Calculated properties

compound; symmetry; theory; spin magnetic moment of Co [Bohr magnetons]
hexagonal YCo3B2; P6/mmm; vdW-DF-cx; 0.00